DFT results

PET-MAD-S 1.6 (machine-learned potential) run on Ga3Al2P5 (R3m), (11-20) surface, film thickness 7.8 Å finished: surface energy γ = 0.93 J/m2
PBEsol run on cubic Na2WO4 finished: ΔH_f = -2.17 eV/atom; vs expt.: formation enthalpy = -370.2 kcal/mol (298 K)